MS2 run on AlInTaHf (P4mm) finished: D(E) averaged from about 0.2 eV below to about 0.2 eV above EF = 0.489 states/eV per atom